{"formula": "GdBrCl", "sg": "R3m, #160", "xc": "r2SCAN+rVV10", "remark": "the magnetic order is undecided", "largest atom-resolved magnetic moment [Bohr magnetons]": 7.30, "spontaneous magnetization [T]": 1.12, "magnetic energy difference ΔE = E_other − E_FM (lowest-energy other order) [meV per magnetic atom]": 1}